{"formula": "amorphous InGaZnO4 of low density (5.53 g/cm³)", "case": "In atom (bonded to 6 O at 2.11 to 2.34 Å), defect-free, quenched sample 8", "xc": "HSE06 on r2SCAN geometries", "remark": "such values missed their lab check, which had only other elements; a learned potential made the glass; the sign means little, as η is near 1", "C_Q (e²qQ/h) of ¹¹⁵In [MHz]": -212}